Formula, Symmetry, System, Method, Cell volume per atom [Å³/atom]
ordered Sn₀.₅Ge₀.₅Se₀.₅Te₀.₅, "P4mm, no. 99", at 4.5 GPa, LDA, 24.2
ordered Sn₀.₂₅Ge₀.₇₅Se₀.₂₅Te₀.₇₅, "Pm, no. 6", -0.5% biaxial strain in the (001) plane, LDA, 26.5